Computed values

Task: estimate the DFT (r2SCAN) result for RbIn [R-3m].
Answer: shear modulus 3 GPa and Young's modulus 8 GPa

Task: estimate the DFT (LDA) result for SrMgZr7O16 [P1].
Answer: volume 12 Å³/atom

Task: estimate the r2SCAN+D4 result for Pt2S3 [R-3m].
Answer: net moment 0.0 μB/atom

Task: estimate the hybrid DFT (HSE06) result for HfZr2N4 [Cmcm, no. 63].
Answer: theoretical least direct gap 0.97 eV